{"compound": "D022 TaPd3", "space_group": "I4/mmm, #139", "system": "(114)-oriented surface", "method": "DFT (r2SCAN)", "work function [eV]": 4.55}
{"compound": "Mo2COS", "space_group": "Cmcm, #63", "system": "(010)-oriented surface", "method": "DFT (r2SCAN)", "work function [eV]": 4.87}